Simulation summary

The (10-10) surface of YNi4Cu (P6/mmm) was studied in PET-MAD, on structures that it relaxed and DFT didn't (remark: on the YNi side of (10−10), nearest to Ni), where its N₂ dissociation barrier starting from the gas-phase molecule, with energies and relaxed structures from a machine-learned interatomic potential equals 0.26 eV, its activation energy for N₂* dissociation (ML potential energies and geometries) equals 1.95 eV, its transition-state energy for N₂ dissociation (MLIP energies and geometries) equals 0.26 eV and its machine-learned force field (MLFF) energy of side-by-side N₂ dissociation products at MLFF-optimized geometries equals 0.22 eV.